Task: estimate the r²SCAN result for the C15 HfW2 (331) surface (Fd-3m).
Answer: surface energy γ 3.41 J m-2

Task: estimate the r²SCAN result for the double perovskite Ca2FeMoO6 (010) surface.
Answer: surface energy γ 1.02 J m-2

Task: estimate the r2SCAN+rVV10 result for the BiTeS3 (10-2) surface (P21/m) (remark: perhaps lowered by a distortion).
Answer: surface energy γ 0.13 J m-2

Task: estimate the r²SCAN result for the (11-20) surface of Ca4Al2Si2O11 (R-3c).
Answer: surface energy γ 1.41 J m-2

Task: estimate the r²SCAN result for the Na2ZnSi2O6 (010) surface (C2/c).
Answer: surface energy γ 0.84 J m-2

Task: estimate the r²SCAN result for the Y2Zr3Si4 (110) surface (P41212).
Answer: surface energy γ 1.61 J m-2

Q: What does r²SCAN give for the (001) surface of SnSb4O12 (Pbcn) (remark: may be polar)?
A: The surface energy γ is 0.74 J m-2.

Q: What does r2SCAN+D4 give for the (01-12) surface of CdAs2 (P-3m1)?
A: The surface energy γ is 0.46 J m-2.

Task: estimate the r2SCAN+rVV10 result for the mercuric chloride (301) surface (Pnma).
Answer: surface energy γ 0.27 J m-2

Task: estimate the r2SCAN+rVV10 result for the Mg3Al2Se6 (11-23) surface (R3).
Answer: surface energy γ 0.56 J m-2

Q: What does r²SCAN give for the Sc6CN2 (10-1) surface (C2/m)?
A: The surface energy γ is 1.74 J m-2.

Q: What does r²SCAN give for the BeZnGe2As4 (116) surface (I-4)?
A: The surface energy γ is 0.87 J m-2.

Task: estimate the r²SCAN result for the Ga2Ti7O6 (20-1) surface (C2/m).
Answer: surface energy γ 1.21 J m-2

Task: estimate the r2SCAN+rVV10 result for the protactinium diantimonide (001) surface (P4/nmm).
Answer: surface energy γ 0.80 J m-2

Q: What does r2SCAN+rVV10 give for the (170) surface of Sr3Pd3Sn (Cmcm)?
A: The surface energy γ is 0.88 J m-2.

Task: estimate the GGA-PBEsol result for the TiNb4Mo3 (02-21) surface (R-3m).
Answer: surface energy γ 2.94 J m-2